Calculated properties

Formula & Space group & Theory & G-modulus [GPa] & Elastic modulus (E) [GPa] \\
\hline
GeAs2S6 & R3 & r2SCAN+rVV10 & 16 & 40 \\